First-principles data

Q: What does r2SCAN+rVV10 give for GaNi$_3$Te$_2$ (space group P6$_3$/mmc, hexagonal)?
A: The shear modulus is 29 GPa and the Young's modulus is 75 GPa.

Task: estimate the r²SCAN result for Zr5Sn2C3 (space group R-3m).
Answer: shear modulus 101 GPa and Young's modulus 248 GPa

Q: What does r2SCAN+D4 give for 1T-HfSe$_2$?
A: The shear modulus is 22 GPa and the Young's modulus is 53 GPa.

Q: What does r2SCAN+U+rVV10 give for K2TiF6 (space group P-3m1)?
A: The shear modulus is 20 GPa and the Young's modulus is 52 GPa.

Task: estimate the r²SCAN result for F$_5$KNaNbO (space group P4/nmm, tetragonal).
Answer: shear modulus 13 GPa and Young's modulus 35 GPa

Q: What does r²SCAN give for AsCuGeS (space group Pca2$_1$, orthorhombic)?
A: The shear modulus is 39 GPa and the Young's modulus is 101 GPa.

Task: estimate the r²SCAN result for orthorhombic perovskite O$_3$PbSr.
Answer: shear modulus 57 GPa and Young's modulus 148 GPa

Q: What does r²SCAN give for Tc$_2$TiV (space group Fm$\bar{3}$m, cubic)?
A: The shear modulus is 100 GPa and the Young's modulus is 264 GPa.